First-principles data

Formula & Space group & Case & Method & Lattice thermal conductivity (a) [W/(m K)] & Lattice thermal conductivity (b) [W/(m K)] & Lattice thermal conductivity (c) [W/(m K)] \\
\hline
VSrSeO$_{6}$ & P$\bar{3}$1c & at 600 K & r2SCAN & 2.9 & 2.9 & 1.8 \\